Simulation summary

compound; symmetry; system; functional; remark; result
Ag1 In1 S1 Se1; Cc; In vacancy (V_In); r²SCAN+rVV10 with HSE06 band edges; further charges may be stable; "number of unpaired spins in charge state +2 1; number of unpaired spins in charge state +1 0.00; number of unpaired spins in charge state 0 1; number of unpaired spins in charge state -1 0.00; number of unpaired spins in charge state -2 1"
Se3 Si1 Y1; P2_1/c; Si vacancy (V_Si); r²SCAN with HSE06 band edges; further charges may be stable; "number of unpaired spins in charge state +1 1; number of unpaired spins in charge state 0 0.00; number of unpaired spins in charge state -2 0.00; number of unpaired spins in charge state -3 1; number of unpaired spins in charge state -4 0.00"
Ti(SeO3)2; P21/c; V on Ti's site; r²SCAN with HSE06 band edges; -; "number of unpaired spins in charge state +1 0.00; number of unpaired spins in charge state 0 1; number of unpaired spins in charge state -1 2"
Ca2 O4 Zr1; Pbam; O vacancy (V_O), Wyckoff site 4g, x = 0.23, y = 0.04, z = 0; r²SCAN with HSE06 band edges; further charges may be stable; "number of unpaired spins in charge state +2 0.00; number of unpaired spins in charge state +1 1; number of unpaired spins in charge state 0 0.00"
Cu2 O3; Fdd2; O vacancy (V_O), 16b position, fractional coordinates 0.02, 0.33, 0.12; r²SCAN with HSE06 band edges; further charges may be stable; "number of unpaired spins in charge state +2 0.00; number of unpaired spins in charge state +1 1; number of unpaired spins in charge state 0 0.00"
Ba1 Ga2 Se4; Cccm; Ba self-interstitial (Ba_i); r²SCAN+rVV10 with HSE06 band edges; further charges may be stable; "number of unpaired spins in charge state +2 0.00; number of unpaired spins in charge state +1 1"
Li4 Nb3 O12 Ta1; R3; W substituting for Ta (W_Ta); r²SCAN with HSE06 band edges; further charges may be stable; "number of unpaired spins in charge state +1 0.00; number of unpaired spins in charge state 0 1; number of unpaired spins in charge state -1 2"
alpha-CuAlCl4; -; H in an interstitial position (H_i); r²SCAN with HSE06 band edges; -; "number of unpaired spins in charge state +1 0.00; number of unpaired spins in charge state 0 1; number of unpaired spins in charge state -1 0.00"